Computed values

| compound | symmetry | theory | remark | result |
|---|---|---|---|---|
| Bi2 La1 Li2 Na1 | P3̄m1 | r²SCAN | - | E_form -0.9 eV per atom |
| H4 I5 N1 Sn1 | P4̄2m | r²SCAN | - | density 3.06 g/cm^3; energy above the convex hull of competing phases 50 meV atom⁻¹; crystal binding energy relative to isolated atoms 2.56 eV per atom |
| Al1 B1 O3 | R3̄ | r²SCAN | - | density 3.16 g/cm^3; energy above the convex hull of competing phases 198 meV atom⁻¹; crystal binding energy relative to isolated atoms 6.42 eV per atom |
| B1 Fe2 Ge3 V3 | P6₃/mcm | PBEsol | the magnetic order is undecided | total magnetic moment per atom 0.0 Bohr magnetons per atom |
| K2 Mo1 O2 S2 | C2/c | r2SCAN+rVV10 | - | volume 22 Å3/atom |
| Cl6 Hg2 Pb1 | P3̄1m | r2SCAN+rVV10 | - | calculated bandgap energy 2.6 eV |
| Ca2 Mn1 O6 Ta1 | P2₁/m | r2SCAN+U | - | E_form -3.1 eV per atom |
| Ca2 Cu2 Se5 Th1 | C2/m | HSE06 | - | calculated minimum direct band gap 1.52 eV |